DFT results

PbSb2Te4 (R-3m), temperature: 600, bands: hse06, doping: 20 / Boltzmann transport at a constant relaxation time (r2SCAN's bands fitted to HSE06's, with spin-orbit coupling) / Seebeck coefficient at 600 K and a hole concentration of 10²⁰ cm⁻³ in the constant relaxation time approximation 171 μV/K / hole conductivity effective mass m*$_c$ (p = 10²⁰ cm⁻³, T = 600 K) 0.28 m_0 / complexity factor N$_v$*K* at a hole doping level of 10²⁰ cm⁻³ and T = 600 K 4.9 / p-type power factor maximised over carrier concentration at 600 K for a 10 fs scattering time 31.6 μW/(cm K²) / (S²σ)_max for hole doping along the highest-PF axis (CRTA, τ = 10 fs, T = 600 K) 35.3 μW/(cm K²) / best-to-worst-axis S²σ ratio at 600 K, at the hole concentration that maximizes the best-axis S²σ 1.4